Calculated properties

Compound & Symmetry & Theory & Result \\
\hline
IrRuSi & #62 & DFT-HSE06 & formation energy -0.63 eV per atom \\
cubic ZrBaO$_3$ & - & DD-r²SCANH with spin-orbit coupling & excess of the least direct gap over the band gap by DD-r2SCANH 0.22 eV \\